DFT results

[PBE+U] CaMn2Ta2O9 (space group Cmc21): net spin moment = 0.6 μB/atom